Simulation summary

With DFT-PBE, we obtain for CdZnSn$_2$O$_6$ (R3) (R3 order with 54% unlike pairs) (remark: doubtful: it includes the strain energy of another functional's geometry) a relative energy vs. the R3 ordering with 46% heteroatomic pairs of 34.69 meV/atom.